[GLLB-SC] 4H-ZnS (P6₃mc): calculated minimum direct energy gap = 3.508 eV [expt.: band gap = 3.85 eV (4H)]